{"compound": "Cu₃GeO₄", "space_group": "Cm", "method": "rev-vdW-DF2", "density [g/cc]": 6.087, "mean nearest-neighbor separation [Å]": 1.936, "a-axis lattice constant [Å]": 5.370, "lattice constant b [Å]": 3.916, "unit cell dimension c [Å]": 8.892, "angle β between the conventional lattice vectors a and c [°]": 107.3}
{"compound": "ordered Sn₀.₅Ge₀.₅Se", "system": "nanosheet", "method": "PBE0@PBE", "calculated E_g^dir [eV]": 2.223}
{"compound": "ordered Sn₀.₁Si₀.₄Ge₀.₅", "space_group": "Cm", "system": "ε_biax = +3.6% in the (010) plane", "method": "PBE", "a-axis lattice constant [Å]": 13.89, "lattice constant b [Å]": 3.993, "unit cell dimension c [Å]": 10.27, "density [g/cc]": 3.980, "mean nearest-neighbor separation [Å]": 2.492, "shortest Ge–neighbor distance in the first coordination shell [Å]": 2.468}
{"compound": "LiSbNF", "space_group": "R3m", "method": "PBE+D3(BJ)", "calculated E_g^dir [eV]": 2.164}